DFT results

crystal  symmetry  functional  remark  average volume per atom [Å³ per atom]
WRuO₄  Cmmm  SevenNet-l3i5 (machine-learned potential)  doubtful: it relaxed to a cell whose proportions differ from the given one's by over 8%  11.5